The initial uptake of tricarbonyl(trimethylenemethane)ruthenium after the inhibitor 1,2,4-triazole (100 Pa; a layer with a one-molecule gap in each cell wherever it stays) on clean Ru(0001) vs. amorphous SiO₂ with 4.1 OH/nm² (precursor pressure at the surface 10 Pa) was studied in transition-state theory on optB88-vdW//r²SCAN+rVV10 (no better than guessing on published processes) (remark: r2SCAN+rVV10 missed its lab check on sticking probabilities; first steps on ideal surfaces, not a film's selectivity; one patch of a glass that a learned potential made; the reference surface relaxed to a lower form; the slab has a lower form; this approach missed its lab check on selectivity; uptake on Ru(0001) is rough), where its log10 of the uptake rate on Ru(0001) over that on SiO2 (150 °C) equals 4.6.